Calculated properties

With HISS, we obtain for a •Si≡O_3 centre near the polar-face 4H-SiC/SiO2 interface (a-SiO2, 4.6 Å from interface 1 with the Si-terminated (0001) face of 4H-SiC) (remark: one site in one model; the same calculation in HSE06 missed its lab check) an E(+1/0) − EV in terms of the 4H-SiC valence band edge of 2.41 eV and an E(0/-1) − EV in terms of the 4H-SiC valence band edge of 3.63 eV.